Simulation summary

With HSE06, we obtain for the complex formed by a H interstitial defect and Sc incorporated on the Hf sublattice (H$_{i}$–Sc$_{Hf}$) in m-HfO$_2$ (total magnetic moment 1 μB for q = +1 and 0 μB for q = 0) (remark: the host also self-traps holes; such energies were too low in their lab check) a vertical optical ionization energy, hole to the valence band, initial charge state +1 of 1.61 eV.